{"formula": "Si(110) surface with its remaining dangling bonds terminated by H", "case": "reaction AlCl3(g) → AlCl2* + Cl* (dissociative adsorption) at two bonded surface atoms (bare Si and bare Si), surface cell area 1.25 nm²", "xc": "HSE06-D3(BJ)//r2SCAN+rVV10 with a ωB97M-V cluster correction", "remark": "r2SCAN+rVV10 missed its lab check on barriers; a higher saddle may lie on the way; the saddle covers only a later part of the step; the saddle covers only part of the step", "backward reaction barrier [eV]": 0.01}
{"formula": "In-Ga-O in the amorphous phase (In:Ga at. ratio 1:2)", "case": "In atom (neighbours O at 2.10, 2.11, 2.12, 2.13, 2.21 and 2.40 Å; nearest metal Ga at 3.13 Å; 4.81 Å from the defect) at an O vacancy (charge +1; the missing O was bonded to 1 In and 2 Ga; nearest metals Ga at 1.6 Å, In at 1.8 Å, Ga at 2.6 Å, Ga at 3.3 Å and In at 3.4 Å)", "xc": "HSE06 on r2SCAN geometries", "remark": "a learned potential made the glass; this form is never the stable one in HSE06", "Ns↑ − Ns↓ in the atom's PAW sphere [electrons]": 0.002, "p-projected spin density integrated over the atomic PAW sphere [electrons]": 0.002, "atomic d spin population ρd within the PAW radius [electrons]": 0.001}
{"formula": "In-Zn-O in the amorphous phase (In:Zn at. ratio 2:1)", "case": "O atom (bonded to 4 In at 2.19 to 2.28 Å), melt-quench model no. 6, without defects", "xc": "r2SCAN with semicore states", "remark": "such values missed their lab check; a learned potential made the glass", "oxygen-17 quadrupolar coupling C_Q [MHz]": 1.70}
{"formula": "hydroxylated anatase TiO2(001), with 4.7 terminal OH per nm²", "case": "F atom (bonded to Ti of the surface) of intact adsorbed ClF3, coverage 0.78 per nm²", "xc": "HSE06 ΔSCF on r2SCAN+rVV10 geometries", "remark": "not checked against measurements; the real surface's full reconstruction is left out; partly dissociated, with a bond stretched by over 18%", "EB(F 1s) minus mean EB of the 3 F bonded to Cl in gaseous ClF3 [eV]": -3.34}
{"formula": "Ge(100)-(2×1), with one OH and one H on each dimer, and every OH on the same side of the row", "case": "O atom (in HO4Ru; bonded to H and Ru; accepting an H bond from O) of reacted RuO4 (turned into HO4Ru (with H from the slab, on Ge)), coverage 0.78 per nm²", "xc": "r2SCAN on r2SCAN+rVV10 geometries", "remark": "other products may be lower", "Bader charge on O in the ground state [e]": -1.11, "Bader charge on core-ionised O, counting the hole's positive charge [e]": -0.74, "Bader electrons gained by the adsorbate upon core-hole creation (overestimates the charge transfer)": 0.27}
{"formula": "hexagonal lanthanum oxide", "case": "Ge–H complex (Ge_La–H_i), charge +1, spin 1/2, about Cs symmetry, nucleus: O with 1 Ge at 1.88 Å and 3 La at 2.52 to 2.60 Å, 1.88 Å from the atom with the most spin", "xc": "r2SCAN on HSE06 geometries", "remark": "this charge is never the stable one; in a test radical the isotropic part was over 25% off the all-electron value", "¹⁷O isotropic hyperfine coupling constant [MHz]": -90.8, "¹⁷O dipolar hyperfine coupling T (A∥ = a_iso + 2T) [MHz]": -17.9}
{"formula": "amorphous InGaZnO4 surface model (OH coverage = 6.9 nm⁻²)", "case": "band of the O-H stretch of OH bonded to Ga and In (one mode per cell) at the reacting site after the step O-H* + O-SiH2(NHtBu)* → (O)2SiH2* + tBuNH2 (earlier: SiH2(NHtBu)2 binds at O-H and loses NHtBu as tBuNH2), 1.2 nm² supercell", "xc": "rev-vdW-DF2", "remark": "one small patch, and a learned potential made the glass; the product may have lower forms", "d_avg of the bonds involved in the stretching mode [Å]": 0.976}
{"formula": "aqueous-phase Si–O bond scission by HF + H3O⁺ in the SiGe model cluster SiH2(GeH3)-OH", "case": "3 extra explicit H2O, [preassociated etchant] = 1 M, associative mechanism", "xc": "PBE0-D3(BJ)/SMD//B3LYP-D4", "remark": "this method missed its lab check", "largest free energy barrier at 25 °C measured from the reactants or any preceding minimum [kJ mol⁻¹]": 46.9, "per-bond log10 TST rate (rate in s⁻¹) for 1 M preassociated etchant at T = 25 °C": 4.6}
{"formula": "α-cristobalite SiO2(101) with 4.9 single silanols per nm²", "case": "band of the bend of OH bonded to Si (mixed with the Si-O stretch of OH bonded to Si; 3 modes per cell) at the reacting site after the step O-H* + MoCl5 → O-MoCl4* + HCl, 1.6 nm² cell", "xc": "rev-vdW-DF2", "remark": "not checked against measurements; the product may have lower forms", "IR band intensity per simulation cell (electric field along the surface normal) [km/mol]": 67}
{"formula": "SiO2 on 4H-SiC(11-20)", "case": "O atom (bonded to 2 Si at 1.58 to 1.59 Å with an angle of 161°; 4.7 Å from the defect's centre; 4.9 Å into the amorphous SiO2 from the interface) at an O vacancy (charge 0; 2.0 Å into the amorphous SiO2 from the interface) in a stack", "xc": "PBEsol ΔSCF on HSE06 geometries", "remark": "atoms' shifts narrowly missed their lab check; one small model of the interface", "core-level shift (CLS) of O 1s from its mean binding energy inside the pristine (defect-free) amorphous SiO2 [eV]": -0.03, "initial-state component of the O 1s binding-energy shift, referenced to the average peak position inside the pristine a-SiO2 [eV]": -0.09, "O 1s CLS, screening part (ref. mean line inside defect-free a-SiO2) [eV]": 0.06}
{"formula": "SiH3SiH2 on the Si-terminated (10-12) surface of NbSi2 precovered with 6.5 Br/nm²", "case": "1.53 nm² surface supercell", "xc": "rev-vdW-DF2", "remark": "the surface itself rearranges; the layer rearranges into a higher form than its reference, and a lower one may exist; an adsorbed state may be short-lived", "nearest-neighbor distance from adsorbate Si to surface Si [Å]": 2.47, "shortest adsorbate-to-substrate Si–Nb bond distance [Å]": 2.63, "shortest adsorbate-to-substrate H–Nb bond distance [Å]": 1.88, "maximum Si-H bond length within the adsorbate [Å]": 1.78, "Si-Si bond length of the adsorbed species [Å]": 2.37}
{"formula": "a-Ga2O3", "case": "Ga atom (bonded to 4 O and 1 H; to 5 O without the defect; 1.92 Å from the defect) at an O vacancy holding two H (charge +2; as one H on metal and a hydroxyl; the missing O was bonded to 3 Ga; nearest metals Ga at 1.7 Å, Ga at 2.1 Å, Ga at 2.9 Å, Ga at 3.3 Å and Ga at 3.4 Å)", "xc": "r²SCAN", "remark": "not checked against measurements; a learned potential made the glass; without the cell's charged background, about 0.2 eV higher per unit of positive charge; with the core hole its sign may differ", "initial-state gallium 1s core-electron binding energy minus its mean value in the film without defects [eV]": 0.54, "initial-state gallium 1s core-electron binding energy minus that of the same atom without the defect [eV]": 0.50}
{"formula": "initially bare tetragonal SrTiO3(001), TiO2-ended, after adsorbing 0.8 HBr per nm²", "case": "1.21 nm² cell", "xc": "r2SCAN+rVV10", "remark": "from a provisional projection", "pre-modification mean ICOHP of the back bonds to O that survive, at surface Ti that becomes bonded to 1 added Br [eV]": -4.84, "mean ICOHP of the intact Ti–O back bonds after modification, for surface Ti bonded to 1 added Br [eV]": -3.99}
{"formula": "Si_W-V_S defect pair in a free-standing 2H-WS2 monolayer", "xc": "HSE06", "most stable charge state for EF at midgap [e]": 0.00, "most positive stable charge state [e]": 1, "lowest accessible stable charge state q [e]": -1}
{"formula": "subsurface B interstitial at the Al-terminated NiAl(100) surface", "case": "B areal density 1.5 nm⁻², energetically preferred site in the top 2.15 Å of the solid", "xc": "BEEF-vdW on rescaled rev-vdW-DF2 geometries", "remark": "the same calculation in rev-vdW-DF2 missed its lab check on pure metals; the clean slab may be magnetic; a host atom moved far off its site; metastable, as a structure with a displaced host atom lies lower", "reaction energy ΔE for BH3(g) → absorbed B + 3/2 H2(g) (ΔE < 0 exothermic) [eV]": 0.94}
{"formula": "the aqueous cleavage of the Si-N bond of Si(NH2)3-NH2 (a cluster model of silicon nitride) by HF2⁻", "case": "no further explicit waters, etchant at 1 mol/L, associative path", "xc": "r2SCAN-D4/SMD//B3LYP-D4", "remark": "this method missed its lab check; with so few waters the barrier may be far off; ωB97M-V's Si-N barriers are far below those from measured etch rates", "largest free energy barrier at 25 °C measured from the reactants or any preceding minimum [kJ mol⁻¹]": 66.6, "log10 k (Eyring, per bond, k in s⁻¹, 25 °C, 1 M etchant)": 1.1}